r2SCAN ΔSCF on r2SCAN+rVV10 geometries run on 0.25 ML O(fcc)/Ir(111)-(2×2), surface Ir atom (bonded to 9 Ir, and to C of the adsorbate; 1.1 Å below the adsorbate-free surface's top heavy atom) beside intact adsorbed Pt(MeCp)Me3, adsorbed at a surface density of 0.98 × 10¹⁴ per cm² (remark: its lab check passed, but had no case like this) finished: E_B(Ir 4f7/2) (E_F = 0, calibrated to one experimental line) = 60.32 eV, Ir 4f7/2 BE shift from the substrate signal = -0.48 eV, initial-state term of ΔE_B(Ir 4f7/2) relative to the substrate line = -0.60 eV, final-state term of ΔE_B(Ir 4f7/2) relative to the substrate peak = 0.12 eV